PBEsol gives tetragonal LaSi₂NbO₈ (I4̄m2) (remark: doubtful) a reciprocal of the direction-averaged inverse hole effective mass of 1.285 m_0.
rev-vdW-DF2 gives Ge2Bi3SbTe8 (Pm) a reciprocal of the direction-averaged inverse hole effective mass of 0.084 m_0.
PBE gives monoclinic BaSrHfZrO₆ (P2/m) a reciprocal of the direction-averaged inverse hole effective mass of 1.280 m_0.
PBE+D3 gives a free-standing 2D crystal of 3R-gallium selenide (1 layer) a reciprocal of the direction-averaged inverse hole effective mass of 3.345 m_0.
RPBE predicts that cubic Co₅ZnO₈ (F4̄3m) has a reciprocal of the direction-averaged inverse hole effective mass of 0.847 m_0 and a maximum spin magnetic moment on a single atom of 2.271 μ_B.
GLLB-SC predicts that trigonal MgCd₂Zn₃Se₆ (P31m) has a reciprocal of the direction-averaged inverse hole effective mass of 0.382 m_0.
vdW-DF-cx predicts that a free-standing 2D crystal of monoclinic Hf₂ZrS₄Se₂ (C2/m) (1 layer) has a reciprocal of the direction-averaged inverse hole effective mass of 0.217 m_0.
r2SCAN+D3(BJ) predicts that a sheet of rhombohedral BiI3 (R-3) (2 layers) has a reciprocal of the direction-averaged inverse hole effective mass of 2.531 m_0.
mBJ gives ZnCdSn2As2P2 (P1) a reciprocal of the direction-averaged inverse hole effective mass of 0.200 m_0.
LDA gives orthorhombic lead aluminate (PbAl₂O₄) (Ama2) (remark: doubtful) a reciprocal of the direction-averaged inverse hole effective mass of 1.690 m_0.
rVV10 predicts that rhombohedral GeSb₂Se₂Te₂ (R3m) has a reciprocal of the direction-averaged inverse hole effective mass of 0.173 m_0, a G_H of 22.00 GPa, a Young's modulus (Voigt–Reuss–Hill average) of 55.45 GPa, a second-order elastic constant C11 of 77.60 GPa and a second-order elastic constant C12 of 23.56 GPa.
GLLB-SC gives rhombohedral CdSiCl₆ (R3) (remark: doubtful) a reciprocal of the direction-averaged inverse hole effective mass of 3.229 m_0.
PBE predicts that trigonal AlGa₅N₆ (P31m) has a reciprocal of the direction-averaged inverse hole effective mass of 0.456 m_0.
PBEsol predicts that orthorhombic YSc₂AlN₄ (Pmm2) (remark: doubtful: the gap is so narrow that the bands may be inverted) has a reciprocal of the direction-averaged inverse hole effective mass of 0.282 m_0.
PBE gives orthorhombic Hf₄TiSnSiGeO₁₆ (Pmmm) a reciprocal of the direction-averaged inverse hole effective mass of 1.881 m_0.
PBE predicts that a sheet of WS2 (P63/mmc) (2 layers) has a reciprocal of the direction-averaged inverse hole effective mass of 0.824 m_0.
mBJ predicts that monoclinic Cd₅HgS₃Te₃ (Pm) has a reciprocal of the direction-averaged inverse hole effective mass of 0.367 m_0.
PBE+D3(BJ) gives Sb2SSeTe (R3m) a reciprocal of the direction-averaged inverse hole effective mass of 0.194 m_0, a G_H of 26.05 GPa, a Young's modulus (Voigt–Reuss–Hill average) of 64.62 GPa, a second-order elastic constant C11 of 92.24 GPa and a second-order elastic constant C12 of 25.84 GPa.
r2SCAN gives triclinic Al₃InGa₂Sb₆ (P1) a reciprocal of the direction-averaged inverse hole effective mass of 0.156 m_0 and an E_mix (ref. In₂GaSb₃ and Al₂GaSb₃, both Cc) of 2.714 meV per atom.
LDA (VWN) predicts that a free-standing 2D crystal of r-boron nitride (2 layers) has a reciprocal of the direction-averaged inverse hole effective mass of 1.291 m_0.
GLLB-SC gives a free-standing 2D crystal of α-platinum dioxide (P3̄m1) (2 layers) a reciprocal of the direction-averaged inverse hole effective mass of 2.054 m_0.
GLLB-SC predicts that a sheet of Hf3ZrSe6S2 has a reciprocal of the direction-averaged inverse hole effective mass of 0.234 m_0.
PBE gives Cd3PbSn2S6 (Pm) a reciprocal of the direction-averaged inverse hole effective mass of 0.563 m_0 and an E_mix (ref. Pb₂SnS₃ and Cd₂SnS₃, both P21/m) of 14.48 meV per atom.
PBE gives monoclinic Li₄H₃O₃Br (P2₁/m) (remark: doubtful) a reciprocal of the direction-averaged inverse hole effective mass of 2.896 m_0.
PBE+rVV10L gives a sheet of PbSeO3 (P21/m) (2 layers) a reciprocal of the direction-averaged inverse hole effective mass of 3.202 m_0.
PBE+D3(BJ) gives monoclinic In₆TeSe₂S₃ (Cm) a reciprocal of the direction-averaged inverse hole effective mass of 0.155 m_0, a G_H of 14.38 GPa, a Young's modulus (Voigt–Reuss–Hill average) of 36.66 GPa, a highest Γ-point phonon frequency of the simulation cell of 266.1 cm-1, an E_mix (ref. In₂SeS and In₂TeS, both R3m) of -0.852 meV per atom and a Poisson's ratio (Voigt–Reuss–Hill average) of 0.274.
optB88-vdW gives tetragonal HfZr₃O₈ (I4̄2m) (remark: doubtful) a reciprocal of the direction-averaged inverse hole effective mass of 1.538 m_0.
PBE gives monoclinic NaH₄PO₅ (P2₁/m) (remark: doubtful) a reciprocal of the direction-averaged inverse hole effective mass of 7.944 m_0.
PBEsol predicts that tetragonal NaLaSn₂O₆ (I4̄2m) (remark: doubtful) has a reciprocal of the direction-averaged inverse hole effective mass of 1.530 m_0.
PBE gives trigonal In₂GaAl₃P₆ (P31m) a reciprocal of the direction-averaged inverse hole effective mass of 0.300 m_0 and an E_mix (ref. InAlP₂ and GaAlP₂, both P3m1) of -4.184 meV per atom.
LDA predicts that Cu3TaSeS3 (R3m) has a reciprocal of the direction-averaged inverse hole effective mass of 0.700 m_0.
PBEsol gives Ba2ZrPbO6 (I4/m) (remark: doubtful) a reciprocal of the direction-averaged inverse hole effective mass of 2.681 m_0, a G_H of 43.93 GPa, a Young's modulus (Voigt–Reuss–Hill average) of 119.2 GPa, a Poisson's ratio (Voigt–Reuss–Hill average) of 0.357, a polycrystalline longitudinal sound velocity of 5.166 km s⁻¹ and a v_t (polycrystal) of 2.437 km s⁻¹.